When the (100) surface of CuGe2P3 (space group Imm2) (7.6 Å film) is calculated with HSE06 hybrid DFT, the computed minimum direct band gap is 0.408 eV. In the lab, bulk CuGe2P3 (E1, F-43m) shows an optical gap of 0.9 eV (powder, 300 K, diffuse reflection).